Compound	Symmetry	System	Method	Electron affinity [eV]
Rb2PoCl6	I4/m	(101) surface, 17.9 Å film	GGA-PBEsol	3.45
AsP	R$\bar{3}$m	freestanding sheet, 2 layers thick	BEEF-vdW	4.59
CaRbCsCl$_{4}$	-	(100)-oriented slab, approx. thickness 8 Å, Ba instead of the outermost Ca	HSEsol	1.37
Re₂SSe₂Te	P-1	2D form, 1L	vdW-DF3-opt2	4.09